the vapor-phase oxidative addition (OA) step NiCl2 + SiHCl3 → NiH(SiCl3)Cl2 was studied in ωB97X-D3(BJ), where its Hirshfeld charge on the Ni in the first reactant equals 0.41 e, its Si-H distance (reacting bond in the second reactant) equals 1.47 Å, its Si-H Mayer bond order (reacting bond in the second reactant) equals 0.94 and its Hirshfeld charge on the Si in the second reactant equals 0.35 e.